Computed values

At the r2SCAN level, Mg3ZnO4 [Pmn21, no. 31] shows a mh* along the heaviest direction of 6.99 m_0, an energy separation to the next band at the valence band maximum of 0.11 eV, a minimum energy separation to the next conduction band for states near the CBM of 3.67 eV and a closest approach in energy of the top valence band to the next lower band around the VBM of 0.03 eV.

According to r²SCAN+rVV10, PdThN [P4/nmm, no. 129] has a spin polarization of the current (negative for minority spin) of 0.0 %, a vF (rms) of 7.41 10⁵ m/s, a lowest intraband plasma frequency over all polarization directions of 0.73 eV, a resistivity scaling figure of merit ρ0 × λ of 25.0 10⁻¹⁶ Ω m², a product of bulk resistivity and mean free path along the most favourable axis of 16.9 10⁻¹⁶ Ω m² and a ρ0λ along the worst transport axis of 750.0 10⁻¹⁶ Ω m².

According to r²SCAN, from the optical spectrum, Zr2TcOs [Fm-3m] (wavelength: 633, thickness: 10) has an intraband plasma frequency of 6.46 eV.

At the r2SCAN level, SrBi7 [Pm-3m, no. 221] shows a calculated band-gap energy of 0.0 eV.